With r2SCAN, we obtain for BaMg2Si2O7 (space group C2/c) a magnetization M of 0.0 Bohr magnetons per atom.
With the RPA on formation and cohesion (on r2SCAN's orbitals), we obtain for LiClO4 (space group Pnma) a cohesive energy E_coh from ACFDT-RPA of 2.62 eV per atom and a formation energy in the random phase approximation of -0.55 eV per atom. In the lab, LiClO4 (Pnma) shows a formation enthalpy of -375.3 kJ/mol, or -0.6483 eV/atom (298 K).
Calculations on YMoO3 (space group Pnma) with PBEsol+DMFT at 600 K, paramagnetic yield a maximum instantaneous local moment along a single axis (DMFT) of 2.86 μ_B, a DMFT long-time local moment along one axis in the paramagnetic state, maximum over sites of 2.67 μ_B and an Eg (DMFT, paramagnetic) of 1.5 eV.
Calculations on Ti3GeN2 (space group P63/mmc) with PBEsol yield a volume per atom of 11 Å³ per atom.
With HSE06, we obtain for LiTb2RuO6 (space group P21/c) (remark: 4f levels left out) a calculated band gap of 2.5 eV.
Calculations on Sr3Ir4Pb13(2 1 1) (space group Pm-3n) with r2SCAN yield a surface formation energy of 0.7 J m⁻².
Calculations on Mn2VGa (space group Fm-3m) (double counting: fixed, bands: r2scan, kelvin: 600) with r2SCAN+DMFT at 600 K with a fixed double counting yield a magnetic-ion contribution to the states at the poorer edge of the DMFT gap (0 if there is no gap or a wide band sets it) of 0.00 %.
Calculations on K3B6O10Br (space group R3m) with r2SCAN+rVV10 yield a magnetization M of 0.0 Bohr magnetons per atom.
With AFQMC on cohesion (against r2SCAN), we obtain for ZnBeSi2N4 (space group Pc) a cohesive energy correction ΔE_coh from AFQMC of 0.03 eV per atom.
Calculations on Ca3La(CN2)2F5 (space group Cm) with a fit to the RPA's screening (on r2SCAN's bands) yield a range-separation parameter μ of 1.41 Å⁻¹.
With r2SCAN, we obtain for alpha-NaVO2 a theoretical density of 4.26 g/cm^3 and an energy relative to competing phases of -45 meV atom⁻¹.
With r2SCAN, we obtain for CaAlSiN3 (space group Cc) a ΔHf of -1.5 eV per atom.